crystal & symmetry & system & method & remark & result \\
\hline
h-boron nitride & - & Al at the B position (AlB), at the measured lattice, charge -1, spin 1/2, about Cs symmetry, nucleus: B with 3 N at 1.44 to 1.45 Å, 2.53 Å from the atom with the most spin, mean of 2 alike & DFT-HSE06 & this charge is never the stable one; in a test radical the isotropic part was over 25% off the all-electron value & principal ¹¹B hyperfine value (smallest in size) -0.91 MHz; principal ¹¹B hyperfine value (middle in size) 2.16 MHz; principal ¹¹B hyperfine value (largest in size) -3.32 MHz; core-polarization part of the isotropic ¹¹B hyperfine coupling -2.25 MHz \\
amorphous In-Ga-Zn oxide (In:Ga:Zn = 1:2:1) & - & O atom (neighbours Ga at 1.83 Å (which has 4 O), In at 2.10 Å (5 O), In at 2.16 Å (5 O)), defect-free, quenched sample 7, 1 eV broadening, energy scale calibrated to ZnO's measured peak & LAK with a full core hole on r2SCAN geometries & not checked against measurements; a learned potential made the glass & peak cross-section of the O K-edge absorption (1st of 3 peaks) 1.13 Mb; peak cross-section of the O K-edge absorption (2nd of 3 peaks) 0.81 Mb; peak cross-section of the O K-edge absorption (3rd of 3 peaks) 0.46 Mb \\
gaseous Hf(MeCp)(NMe2)3 & - & name: tris(dimethylamido)(methylcyclopentadienyl)hafnium & G0W0@ωB97X-D3(BJ)//ωB97X-D3(BJ) & not checked against measurements & binding energy of occupied level 13 (counted from the highest, with levels of like energy grouped) 15.0 eV; binding energy of occupied level 14 (counted from the highest, with levels of like energy grouped) 15.3 eV; binding energy of occupied level 15 (counted from the highest, with levels of like energy grouped) 15.6 eV; binding energy of occupied level 16 (counted from the highest, with levels of like energy grouped) 16.7 eV; binding energy of occupied level 17 (counted from the highest, with levels of like energy grouped) 17.6 eV; binding energy of occupied level 18 (counted from the highest, with levels of like energy grouped) 18.0 eV \\
clean Cu(110) & - & gain peak (mostly the antisymmetric deformation of CH3 bonded to N) in the infrared difference spectrum (after less before, reacting groups only, field normal to the surface, 20 cm-1 line width) of the step SiMe3(NMe2) → SiMe3* + NMe2*, 1.1 nm² supercell & r2SCAN+rVV10 & not checked against measurements; the product may have lower forms & infrared intensity gained (per cell, as that of one line of the same height) 2.3 km/mol \\
α-In$_{2}$Se$_{3}$-type In$_{2}$S$_{3}$ bilayer with the fourfold sides facing outward, sliding AbBcA BaCcB → AbBcA CbAaC & - & ε$_{xx}$ = ε$_{yy}$ = +4%, atomic planes listed from the bottom, A/B/C for anions and a/b/c for cations & r2SCAN+rVV10 & not checked against measurements & energy of a shear domain wall (Frenkel-Kontorova model) 0.785 eV/nm; energy of a tensile domain wall (Frenkel-Kontorova model) 1.411 eV/nm; width of a tensile domain wall (Frenkel-Kontorova model) 5.11 nm \\
zinc-blende GaAs & F-43m & Ga on As's site next to a vacancy of As, charge 0, spin 1/2, about C1 symmetry, nucleus: Ga with 4 Ga at 2.41 to 2.58 Å, part of the defect and with the most spin & PBEsol on HSE06 geometries & the isotropic part lacks core polarization & isotropic ⁶⁹Ga hyperfine coupling a -3.33 MHz; axial ⁶⁹Ga hyperfine coupling b (A∥ = a + 2b) 57.8 MHz \\
metallic silver & Fm$\bar{3}$m & vacancy-assisted Al migration, substitutional on the Ag site, paired with V_Ag & RPBE on r2SCAN geometries & the same calculation in r2SCAN missed its lab check on differences between solutes & activation energy of diffusion with equilibrium vacancies 1.04 eV; activation energy of diffusion at a fixed vacancy concentration 0.41 eV \\
Sc at the Σ7 (321)[-111] symmetric tilt grain boundary in bcc Mo & - & substituting for Mo, 2.69 solute atoms per nm² & r2SCAN + Landauer transport & this method missed its lab check on pure metals' clean boundaries; the solute changed the boundary's structure; may not be converged & specific resistance added to the clean boundary's 0.162 fΩ m²; specific resistance 0.928 fΩ m²; mean electron reflection probability 52.5 %; Landauer conductance per area 0.5655 ×10¹⁵ S/m² \\
splitting of the Ge–N bond of GeF$_{3}$-NHGe(OH)$_{3}$ (a molecular model of the oxidised surface of germanium nitride) on reaction with H$_{3}$PO$_{4}$ in water & - & with 3 extra explicit water molecules and 1 M etchant, via an associative route & r2SCAN-D4/SMD//B3LYP-D4 & this method missed its lab check; no saddle was found, so a constrained structure stands in for it & Gibbs energy of the first transition state relative to the separated reactants (Ge-O forms and H transfer, 25 °C) 17.2 kJ/mol \\
amorphous mixed oxide of indium, gallium and zinc in the atomic proportions 5:1:3 & - & Zn atom (bonded to 4 O; 3.15 Å from the defect) at an O vacancy holding one H (charge -1; as H on metal; the missing O was bonded to 4 In; nearest metals In at 1.7 Å, In at 1.8 Å, In at 2.2 Å, In at 2.4 Å and Zn at 3.2 Å) & LAK on r2SCAN geometries & such values missed their lab check; a learned potential made the glass; it may ionize in a larger cell; metals trap two of the electrons, and in HSE06 such forms are almost never as stable as charge +1 & quadrupole coupling C_Q of ⁶⁷Zn 16.0 MHz \\
aniline adsorbed on Ge(100)-(2×1), with one SH and one H on each dimer, and every SH on the same side of the row & - & coverage 0.78 per nm², intact & RPBE-D3//r2SCAN+rVV10 & not checked against measurements & adsorption energy (negative if bound) -0.63 eV \\
amorphous Si$_{3}$N$_{4}$ with surface densities of 4.3 F per nm² and 4.3 NH per nm² & - & N atom (bonded to 2 C, and to Si of the surface) of intact adsorbed pyridine, adsorbed at an areal density of 0.86/nm² & r2SCAN+rVV10 & one small patch, and a learned potential made the glass; the surface is metastable, as it has a lower form & bond length N-C 1.34 Å; bond length N-Si (to the surface) 2.12 Å; height above the adsorbate-free surface's top heavy atom 0.1 Å \\
the reaction Ir(MeCp)(cod)(g) + 9/2 CH3OH(g) → Ir(s) + 7 C2H4(g) + 9/2 HCHO(g) & - & cod: 1,5-cyclooctadiene & CCSD(T) with measured sublimation enthalpies & - & reaction enthalpy at 298 K 6.41 eV \\
short-circuited Cu(111)/wurtzite Al$_{0.86}$B$_{0.14}$N(0001)/Cu(111) capacitor & - & 8 cation layers thick, ordered alloy with minority cations in zigzag chains, fcc Cu strained to match the film, abrupt interfaces, single domain & r2SCAN+rVV10 & not checked against measurements & lower principal strain of the electrode to fit the film (positive if tensile) 5.8 %; higher principal strain of the electrode to fit the film (positive if tensile) 6.1 % \\
the reaction TaI2* → TaI* + I* on Al-terminated Al3Ta(110) precovered with 17.2 Al per nm² & - & 1.4 nm² cell & rev-vdW-DF2 & this method puts whole depositions too far uphill; the surface itself rearranges; an adsorbed state may be short-lived; the products may have a lower form, or attract & reaction energy (each species adsorbed separately) 0.36 eV \\
amorphous ternary oxide containing indium and gallium in a mole ratio of 1 to 5 & - & O atom (bonded to 1 In and 2 Ga; 2.85 Å from the defect) (the lower in shift of 2 such) at an O vacancy holding two H (charge +2; as one H on metal and a hydroxyl; the missing O was bonded to 3 Ga; nearest metals Ga at 1.9 Å, Ga at 1.9 Å, Ga at 3.1 Å, Ga at 3.8 Å and Ga at 3.9 Å) & DFT-r2SCAN & not checked against measurements; a learned potential made the glass; without the cell's charged background, about 0.2 eV higher per unit of positive charge; with the core hole its sign may differ & initial-state O 1s binding-energy shift (relative to its element's mean in the defect-free film) -0.13 eV; initial-state O 1s binding-energy shift (relative to the same atom without the defect) 0.33 eV \\
reaction AlH(N(CH3)2)2* → Al(N(CH3)2)2* + H* on Al/Ru-terminated RuAl(110) & - & - & rev-vdW-DF2 & this method missed its lab check; the top lies below the separated reactants or products & activation barrier from the adsorbed reactant 0.13 eV; energy of the transition state relative to the gas-phase reactant -3.35 eV \\
antipolar orthorhombic (Pbca) ZrO2 with La on 6.25% of the cation sites and Mo on 3.12% of the cation sites & - & stress-free, one quasi-random Zr29La2MoO64 cell & r2SCAN+rVV10 & - & effective coordination number of La 6.9; mean bond length of La 2.384 Å; effective coordination number of Zr 6.7; mean bond length of Zr 2.150 Å; effective coordination number of Mo 6.3; mean bond length of Mo 1.971 Å \\
metal-ferroelectric-metal stack of (111)-oriented Pca2_1 Hf$_{0.5}$Zr$_{0.5}$O$_{2}$ and Pt(111) electrodes at zero bias & - & 6 cation planes thick, ordered alloy, fcc Pt strained to fit the film, abrupt single-domain model, polarization counted from cubic fluorite, with Al in place of all the outermost cations and 1/2 O removed for each outermost cation at its top interface, at the top electrode & r2SCAN+rVV10 & this method missed its lab check; an electrode reconstructed; includes any change in the interface's bonding & change in the electron barrier on polarization switching (pointing away from the electrode minus toward it) -0.49 eV; effective screening length -0.066 Å \\
amorphous mixed oxide of indium, gallium and zinc in the atomic proportions 3:1:1 & - & H atom (neighbours In at 1.75 Å (which has 4 O), Zn at 1.99 Å (4 O); nearest O at 2.41 and 2.51 Å) at an O vacancy with one H 2.2 Å away (charge -1; as H on metal; the missing O was bonded to 4 In; the metals nearest to the vacant site are In at 1.8 Å, In at 2.0 Å, In at 2.4 Å, In at 2.6 Å and In at 3.7 Å) & HSE06 on r2SCAN geometries & such values missed their lab check, which had only other elements; a learned potential made the glass; it may ionize in a larger cell; metals trap two of the electrons, and in HSE06 such forms are almost never as stable as charge +1 & quadrupole coupling C_Q of ²H 0.058 MHz; field-gradient asymmetry η 0.17 \\
inward diffusion of F at the Si/Ti-terminated C54-TiSi2(131) surface & - & axes a < b < c, the most weakly bound atom of an adsorbed layer of 9.5 F atoms/nm² (7 per cell), with the others left on the surface, from its most stable site on the surface to that up to 2.15 Å deep & BEEF-vdW on rescaled rev-vdW-DF2 geometries & not checked against measurements; metastable, as a structure with a displaced host atom lies lower; the saddle leads to a state with another adatom moved & overall barrier (without zero-point energy) 3.34 eV \\
W_Zn-doped Zn$_{2}$SnO$_{4}$ (P$_{4122}$) at 12.5% site fraction, 3.1×10²¹ W/cm³ & - & dopants neutral and periodically repeated, 6-fold coordinated by O, cell held at the undoped r2SCAN lattice, Wyckoff site symmetry 2 & DFT-r2SCAN & not checked against measurements & change from spin-orbit coupling in the Fermi level's depth in the band (undoped host with as many electrons in rigid bands) -0.001 eV \\
V_O+H complex in a-InTiO with In:Ti = 5:1 & - & 11 electron-trapping sites sampled, Fermi level at the CBM & DFT-HSE06 & a learned potential made the glass; not checked against measurements; single trapped electrons weren't searched, and may be lower in hybrids & share of sites whose stable charge is +1 100 % \\
Si(100)-(2×1), with one H on each dimer atom & - & one impact of a neutral 50 eV Ar atom, incident at 75° from the normal, on a line that passes 1.98 Å from H 1.4 Å above the top and 1.01 Å from H 1.4 Å above the top, slab at 0 K & r2SCAN molecular dynamics & one trajectory, not a mean & greatest depth of the Ar (below the host's highest atom, negative above it) -1.78 Å; closest approach of the projectile to any H atom 1.67 Å; closest approach of the projectile to any Si atom 2.34 Å; greatest recoil energy of any of the slab's Si atoms 0.49 eV; greatest recoil energy of any of the slab's H atoms 2.85 eV \\
α-cristobalite SiO2(101) with 4.9 single silanols per nm² & - & reaction O-GaEt2* + H → O-GaEt(CH2CH2)* + H2 (hydrogen abstraction by a radical; following O-H* + GaEt3 → O-GaEt2* + C2H6; the grafted Ga is bonded to one O and one OH of the surface), 1.63 nm² cell & HSE06-D3(BJ)//r2SCAN+rVV10 & not checked against measurements; no other adsorption site was searched & adsorption energy before reaction (negative if bound) 0.03 eV \\
H adatom on the Rh(111) surface with an initial H areal density of 9.9 nm⁻² & - & 1.01 nm² surface supercell & rev-vdW-DF2 & - & shortest bond from adsorbate H to surface Rh 1.83 Å \\
added oxygen atom in amorphous TaB$_{2}$ & - & in one cell, at the most stable site, with nearby atoms B 1.48, Ta 2.08, Ta 2.14, Ta 2.19 Å away, without zero-point energy & RPBE on rescaled r2SCAN geometries & not checked against measurements; a learned potential made the glass & solution energy at the most stable site (per atom, from triplet O2 gas) -2.10 eV \\
reaction Al(Me-amd)* → Al* + Me-amd* on Al/Cu-terminated η2-CuAl(001) (axes b < c < a) & - & Me-amd: N,N'-dimethylacetamidinate & optB88-vdW//rev-vdW-DF2 & the same calculation in rev-vdW-DF2 missed its lab check; the barrier may be far too high, as the path may not begin at the reactant's lowest pose; DFT didn't follow the whole path & activation barrier from the adsorbed reactant 0.51 eV \\
hydroxylated (001) surface of monoclinic ZrO$_{2}$ with 7.5 bridging OH groups per nm² & - & band of the bend of OH bonded to two Zr (the 3rd highest in wavenumber of 3 such; 3 modes per cell) at the reacting site before the step O-H* + MoO2Cl2 → O-MoO2Cl* + HCl, 1.1 nm² supercell & DFT-PBEsol & not checked against measurements; less sure, as it couples to atoms that were held & infrared intensity (per cell, field normal to the surface) 49 km/mol \\
the aqueous cleavage of the Si-O bond of Si(CH3)2-O in the ring Si(CH3)2O(SiH2O) (a cluster model of a low-k organosilicate) by OH⁻ & - & 3 further explicit waters, etchant at 1 mol/L, direct path with no adduct & PBE0-D3(BJ)/SMD//B3LYP-D4 & this method missed its lab check & Gibbs energy of the reactant complex relative to the separated reactants (25 °C) 33.4 kJ/mol; Gibbs energy of the transition state relative to the separated reactants (Si-O forms, Si-O breaks and H transfer, 25 °C) 40.1 kJ/mol; Gibbs energy of the product complex relative to the separated reactants (25 °C) -98.0 kJ/mol \\
decomposition of MoF$_{5}$* to MoF$_{4}$* + F* over silicon-terminated Mo$_{3}$Si(110) with preadsorbed chlorine (7.4 atoms/nm²) & - & 1.35 nm² surface supercell & rev-vdW-DF2 & this method missed its lab check on clean surfaces' barriers; the layer rearranges into a higher form than its reference, and a lower one may exist; it may split as it lands; the saddle has no imaginary mode on a rigid slab & activation barrier from the adsorbed reactant 0.58 eV \\
ordered In$_{0.25}$Al$_{0.75}$As & P$\bar{4}$3m & O at the As position (OAs), alloy with ordered site occupancies & DFT-HSE06 & this method missed its lab check & transition level above valence band (+1/-1) 1.06 eV; transition level below conduction band (+1/-1) 1.09 eV \\